Compound; Symmetry; Functional; E_form [eV per atom]
MgBiSe2Br; C2/m; DFT-PBEsol; -0.92
Hf2TiVN2; Pm; DFT-r2SCAN; -1.23